{"compound": "trigonal CaCd2As2", "space_group": "P-3m1", "system": "(0001)-plane biaxial strain: -0.5%", "method": "PBEsol+D3", "mean electron mass [m_e]": 0.05}
{"compound": "trigonal CdZn2S2Se", "space_group": "P3m1", "system": "(0001)-plane biaxial strain: +2.4%", "method": "DFT (PBEsol)", "mean electron mass [m_e]": 0.11}